* TiNbSi4 (Amm2), neutral Si vacancy (site 3 of 4), 30-atom cell: PW91 density of electronic states g(E) within roughly 0.4 eV on either side of the Fermi level 0.332 states/eV per atom
* tantalum(IV) selenide, substitutional Sb on the Ta site (Sb_Ta) in a sheet, 8.33% Sb substitution: DFT-PBEsol density of electronic states g(E) within roughly 0.4 eV on either side of the Fermi level 0.521 states/eV per atom
* trigonal TiTaTe₄ (P3̄m1, trigonal), neutral Te monovacancy (V_Te) (next to 3 Ta), 24-atom supercell: vdW-DF-C09 density of electronic states g(E) within roughly 0.4 eV on either side of the Fermi level 0.581 states/eV per atom
* rhombohedral ZrNb₃C₄ (R3̄m, rhombohedral): DFT-PBE density of electronic states g(E) within roughly 0.4 eV on either side of the Fermi level 0.324 states/eV per atom
* orthorhombic SnSi₄Ge₂C₃ (Imm2, orthorhombic): DFT (LDA) density of electronic states g(E) within roughly 0.4 eV on either side of the Fermi level 0.078 states/eV per atom
* orthorhombic Co₄HfZrSi₄ (Cmmm, orthorhombic), substitutional Ge on the Si site (Ge_Si) (site 1 of 2), 25% Ge substitution: DFT-PBEsol density of electronic states g(E) within roughly 0.4 eV on either side of the Fermi level 0.622 states/eV per atom
* tetragonal Mg₆Zn₂BN (P4/mmm, tetragonal), neutral B monovacancy (V_B), 40-atom supercell: r²SCAN+rVV10 density of electronic states g(E) within roughly 0.4 eV on either side of the Fermi level 0.322 states/eV per atom
* ZrC (P63/mmc): DFT-r2SCAN (remark: doubtful) density of electronic states g(E) within roughly 0.4 eV on either side of the Fermi level 0.173 states/eV per atom
* rutile ruthenium oxide, substitutional Al on the Ru site (Al_Ru), 1 of 8 replaced: DFT-PBEsol density of electronic states g(E) within roughly 0.4 eV on either side of the Fermi level 0.653 states/eV per atom
* Pt3In7 (Im-3m): DFT-PBEsol (remark: doubtful) density of electronic states g(E) within roughly 0.4 eV on either side of the Fermi level 0.286 states/eV per atom
* orthorhombic In₂Ga₄P₃Sb₃ (Pmm2, orthorhombic), substitutional Mg on the Ga site (Mg_Ga) (next to 4 Sb), 1 of 8 replaced: DFT-PBEsol density of electronic states g(E) within roughly 0.4 eV on either side of the Fermi level 0.118 states/eV per atom
* tetragonal HfCoNiSi₂ (I4̄m2, tetragonal), substitutional Ga on the Si site (Ga_Si), 1 of 10 replaced: r²SCAN+rVV10 density of electronic states g(E) within roughly 0.4 eV on either side of the Fermi level 0.426 states/eV per atom, spin polarisation near the Fermi level 7.57 %, largest local spin magnetic moment μ_spin 0.910 Bohr magnetons